NiVO4 in C2/m, no. 12 (+3% [010] uniaxial strain) was studied in PBEsol, where its theoretical VBM–CBM gap equals 0.00 eV. Within PBEsol+DMFT, IrRhZnAl in P42/mmc is found to have a theoretical VBM–CBM gap of 0.00 eV. Tl3AsSeS2 in Cm, no. 8 was studied in GW (G₀W₀@PBE), where its theoretical VBM–CBM gap equals 1.41 eV. Within HSE06, WTiSn2Se8 in C2/m, no. 12 (using the WTiSn2S8 cell parameters) is found to have a theoretical VBM–CBM gap of 0.00 eV. Within r²SCAN+rVV10, C20H10N4S2 in P-1, no. 2 (under 3 GPa) is found to have a theoretical VBM–CBM gap of 0.57 eV. Fe3C2 in Cmcm, no. 63 was studied in r2SCAN, where its theoretical VBM–CBM gap equals 0.00 eV. Within BLYP, MgCu2Zn3O6 in P31m is found to have a theoretical VBM–CBM gap of 0.00 eV. Within WC, c-ZrO2 is found to have a theoretical VBM–CBM gap of 3.33 eV. As measured, it has a band gap of 5.7 eV (cubic). Within PBEsol, Pb3HgSe4 in P1, no. 1 is found to have a theoretical VBM–CBM gap of 0.20 eV. HgWO4 in I41/a was studied in HSE06, where its theoretical VBM–CBM gap equals 3.45 eV. 1T-HfSe2 in P-3m1 (+4.5% uniaxial strain along [1-100]) was studied in LDA, where its theoretical VBM–CBM gap equals 0.37 eV. As measured, unstrained HfSe2 (P-3m1) has a band gap of 1.13 eV. Within HSE06, PbMgSSe in R3m (R3m order with 25% unlike pairs) is found to have a theoretical VBM–CBM gap of 0.65 eV.